DFT results

Q: What does r2SCAN+rVV10 give for Ca2Al2Se5 (P-3m1)?
A: The bulk modulus is 37 GPa.